First-principles data

Within r2SCAN+rVV10, NaCl-type MgO with 1 Cd substituted for Mg per 16 formula units (stress-free, space group Im-3m) (remark: not checked against measurements) is found to have a mean bond length of Mg of 2.106 Å, a shortest bond of Mg of 2.003 Å, an effective coordination number of Mg of 6, a largest displacement of Mg from its ideal site of 0.03 Å, a mean bond length of Cd of 2.227 Å and a shortest bond of Cd of 2.227 Å.